DFT results

[revPBE+D3(BJ)] In3AlP2O10 (P1) (remark: doubtful): mean electron mass = 1.10 m_e